Simulation summary

compound & symmetry & system & theory & result \\
\hline
trigonal Co-Cu-Al compound CoCuAl$_3$ & P3m1 & (11-20)-oriented surface, 8.1 Å slab & DFT-PBEsol & work function Φ 4.67 eV \\
tetragonal diiron phosphide (Fe$_2$P) & P4/nmm & manganese substituting for iron (13-fold site), dopant: Mn, 12.5% & vdW-DF & density of electronic states g(E) within roughly 0.4 eV on either side of the Fermi level 0.953 states/eV per atom; spin polarisation in the vicinity of the Fermi level -57.05 %; net magnetic moment of the simulation cell (spin only) 12.33 μB; largest single-site spin moment (m$_{max}$) 2.604 μB \\